Calculated properties

We ran RPBE//r2SCAN+rVV10 on an inhibitor layer of (dimethylamino)dimethyl(3,3,3-trifluoropropyl)silane (bound by SiMe2(C2H4CF3)(NMe2) → SiC7H15NF3* + ½ H2) on bare Ru(0001) (1.57 nm² cell) (remark: r2SCAN+rVV10 missed its lab check on layers' densities and losses) and found that its saturation uptake per unit area, until sites run out or further molecules gain over 1.3 eV less than the first is 1.9 molecules per nm². When an inhibitor layer of octylphosphonic acid (bound by OctPO3H2 → PC8H18O3* + ½ H2) on bare copper(111) (1.48 nm² cell) is calculated with r2SCAN+rVV10 (remark: this method missed its lab check on layers' densities and losses), the saturation uptake per unit area, until sites run out or further molecules gain over 1.4 eV less than the first is 5.4 molecules per nm². When an inhibitor layer of acetylacetone (enol) (bound by Hacac + OH* → C5H7O2* + H2O) on methylated amorphous SiO2 (a model of SiOCH), with 2.8 Si-CH3 and 1.4 OH per nm² (1.45 nm² cell) is calculated with optB88-vdW//r2SCAN+rVV10 (remark: r2SCAN+rVV10 missed its lab check on layers' densities and losses; another form might fill its gaps; one patch of a glass that a learned potential made; the slab may have a lower form; this layer may not form), the saturation uptake per unit area, until sites run out or further molecules gain over 0.8 eV less than the first is 0.7 molecules per nm². When an inhibitor layer of butylamine (bound by BuNH2 + OH* → C4H10N* + H2O) on amorphous HfO$_2$ with 6.7×10¹⁴ OH/cm² (1.19 nm² cell) is calculated with optB88-vdW//r2SCAN+rVV10 (remark: r2SCAN+rVV10 missed its lab check on layers' densities and losses; one patch of a glass that a learned potential made; the full layer is unfavourable at 200 °C and 100 Pa), the saturation uptake per unit area, until sites run out or further molecules gain over 0.5 eV less than the first is 4.2 molecules per nm². When an inhibitor layer of imidazole (bound by imidazole → C3H3N2* + ½ H2) on bare tungsten(110) (1.48 nm² cell) is calculated with rev-vdW-DF2//r2SCAN+rVV10 (remark: r2SCAN+rVV10 missed its lab check on layers' densities and losses), the saturation uptake per unit area, until sites run out or further molecules gain over 2.0 eV less than the first is 6.1 molecules per nm². When an inhibitor layer of butyl(dimethylamino)dimethylsilane (bound by SiMe2(nBu)(NMe2) → SiC8H20N* + ½ H2) on bare molybdenum(110) (1.54 nm² cell) is calculated with rev-vdW-DF2//r2SCAN+rVV10 (remark: r2SCAN+rVV10 missed its lab check on layers' densities and losses), the saturation uptake per unit area, until sites run out or further molecules gain over 1.3 eV less than the first is 2.0 molecules per nm². We ran ωB97M-V//r2SCAN+rVV10 on an inhibitor layer of butyltrihydroxysilane (bound by Si(nBu)(OH)3 + NH2* → SiC4H11O3* + NH3) on amorphous Si3N4 with 4.3 NH2 and 4.3 NH per nm² (1.16 nm² cell) (remark: r2SCAN+rVV10 missed its lab check on layers' densities and losses; one patch of a glass that a learned potential made; the slab has a lower form) and found that its saturation uptake per unit area, until sites run out or further molecules gain over 0.5 eV less than the first is 3.4 molecules per nm². When an inhibitor layer of methanesulfonic acid (bound by MeSO3H + OH* → CH3SO3* + H2O) on amorphous Al$_2$O$_3$ with 7.2×10¹⁴ OH/cm² (1.11 nm² cell) is calculated with r2SCAN+rVV10 (remark: this method missed its lab check on layers' densities and losses; one patch of a glass that a learned potential made; the slab has a lower form), the saturation uptake per unit area, until sites run out or further molecules gain over 1.0 eV less than the first is 3.6 molecules per nm².